DFT results

crystal; symmetry; system; theory; remark; result
NO on Ru(0001) at an initial Cp coverage of 1.9 nm⁻²; -; 1.59 nm² of surface per periodic cell; optB88-vdW//rev-vdW-DF2; "the same calculation in rev-vdW-DF2 missed its lab check on clean surfaces; the clean surface's cell may differ in width"; adsorption energy relative to that on the clean surface (positive = destabilized) -0.16 eV
amorphous GaZnO_x (Ga/Zn = 2/1); -; "O atom (neighbours Ga at 1.83 Å (which has 4 O), Zn at 1.89 Å (4 O), Zn at 1.90 Å (4 O); 2.83 Å from the defect) at an O vacancy holding one H (charge +1; as H on metal; the missing O was bonded to 2 Ga and 1 Zn; nearest metals Ga at 1.7 Å, Zn at 3.0 Å, Ga at 3.0 Å, Ga at 3.2 Å and Ga at 3.5 Å)"; HSE06 ΔSCF on r2SCAN geometries; "not checked against measurements; a learned potential made the glass; includes a lasting rearrangement of the glass; without the cell's charged background, about 0.2 eV higher per unit of positive charge"; O 1s core-level shift (CLS) from the mean O binding energy in the pristine film -0.26 eV
the reaction Co(acac)2* → Co(CH3C(O)CHC(CH2)O)(acac)* + H* on Co/Si-terminated CoSi(100) precovered with 3.8 I per nm²; -; 1.56 nm² cell, acac: acetylacetonate; harmonic transition-state theory on rev-vdW-DF2; "this method missed its lab check on clean surfaces' barriers; the barrier may be too high, as the path starts above the reactants' lowest state; the search may have missed a lower arrangement of the layer; may be too fast, as any rise to the separated fragments isn't counted"; log10 of the reactive sticking coefficient at 300 °C, neglecting site blocking by the layer -0.7
freestanding (0001)-oriented film of wurtzite ZnO (P63mc, 10 cation layers thick); -; p(2×2), 1 extra O²⁻ on the + face and 1 O²⁻ vacancies on the − face per 36 Å² cell; LDA on r2SCAN+rVV10 geometries; "not checked against measurements; the relaxation didn't fully converge; unsure, as the film's gap is nearly or fully closed in r2SCAN+rVV10"; "γ_surf (mean of both faces) 1.65 J m⁻²; excess energy over wurtzite bulk (P63mc) 185.9 meV per cation; ΔE per added surface charge pair vs. the bare slab (ΔE < 0 is favorable) -0.980 eV; vacuum-level shift on going from the negatively to the positively polarised face -0.06 eV"
orthorhombic HfO₂; Pca2₁; F_O-N_O complex, charge -1, spin 1/2, on the O site with 3 Hf at a mean 2.10 Å and the O site with 4 Hf at a mean 2.18 Å, about C1 symmetry, nucleus: Hf with 7 O at 2.06 to 2.25 Å, 3.15 Å from the atom with the most spin; r2SCAN on HSE06 geometries; "this charge is never the stable one; the electron may be partly the host's own"; net spin within the atom's Voronoi cell 0.223 electrons
initially bare TiN(100) slab with O in place of N at 5.6 per nm²; -; recoil ejection of Ti from the surface, kick along the outward normal to Ti, 3 Ti-N and 2 Ti-O bonds to the surface, 0.27 Å below the highest atom, 0.71 nm² cell at 0 K, one trajectory at 7.839 eV recoil; r2SCAN molecular dynamics; -; "E_kin,⊥ of the Ti atom at 9.51 fs 6.91 eV; E_kin,⊥ of the Ti atom at 20.18 fs 5.51 eV; E_kin,⊥ of the Ti atom at 32.49 fs 3.83 eV; E_kin,⊥ of the Ti atom at 44.83 fs 2.58 eV; E_kin,⊥ of the Ti atom at 61.64 fs 1.63 eV; E_kin,⊥ of the Ti atom at 84.1 fs 1.14 eV"
AcOH adsorbed on the bare NiO(100) surface; -; coverage 0.73 per nm², reacted: split into C2H3O2 (on Ni) and H (on O), 1 O-H bond opened; RPBE-D3//r2SCAN+rVV10; "not checked against measurements; no Hubbard U; other products may be lower"; adsorption energy with surface reaction, referenced to the gas-phase molecule (exothermic negative) -1.03 eV
Ge-I; -; In_Ge-N_Ge complex, at the measured lattice, charge 0, C3v symmetry, local vibrational mode: the 2nd highest of 2; DFT-r2SCAN; -; isotopic shift in harmonic frequency on replacing the defect's ¹⁴N with ¹⁵N -12.7 cm⁻¹
B at the coincidence interface of Cu(111) with Ti-terminated TiN(111); -; one solute atom per 0.66 nm², matched at 4:3 surface cells, rotated by 30°, TiN strained by -2.4% and -2.4%; RPBE; "the same calculation in r2SCAN missed its lab check; an idealized interface, with no sites tried inside the TiN; the conductor would break within itself first"; Rice-Wang strengthening energy per solute atom (positive = strengthening, negative = embrittling), solute remaining on the Cu surface 1.03 eV
Si_2Ge≡Si• center near the nitrided SiO₂/Si₀.₇₅Ge₀.₂₅(110) interface (Si₀.₇₅Ge₀.₂₅ strained to match Si); -; 0.9 Å into the Si0.75Ge0.25 from interface 2, total charge 0, reaction: Si• + H2 → Si-H + H; RPBE; "one path at one site in one model; the same calculation in HSE06 missed its lab check"; asymptotic reaction energy (separated reactants to separated products) 1.32 eV
pristine Rh(111); -; "C atom (in a molecule with no bond to the surface; bonded to H, N and 2 C; one of 2 alike) of intact adsorbed SiH3(NiPr2), adsorbate coverage of 1.01 per nm²"; r2SCAN on r2SCAN+rVV10 geometries; at best metastable, as a reacted form is lower; "ground-state QTAIM charge of C 0.42 e; Bader charge on core-ionised C, counting the hole's positive charge -0.71 e; adsorbate's uptake of Bader electrons in response to core ionisation (overstates the charge transfer) 0.36"
ferroelectric LiNbO₃; R3c; point defect Mn_Nb; r2SCAN with HSE06 band edges; "less sure for a partly filled d or f shell; the host's gap is unsure; this method missed its lab check"; "ε(2−/−) − E_v 3.34 eV; E_c − ε(2−/−) 1.69 eV; ε(3−/2−) − E_v 3.61 eV; E_c − ε(3−/2−) 1.42 eV"